| Formula | Space group | Theory | Remark | Result |
|---|---|---|---|---|
| Ca2BiSbO6 | C2/m | PBEsol | doubtful | direction-averaged hole mass m$_{h}$ (harmonic mean) 1.283 m_0 |
| AuBa$_{2}$Sr$_{2}$Zn | P-4m2 | MACE-MPA-0 (machine-learned potential) | - | mean atomic volume 43 Å^3/atom |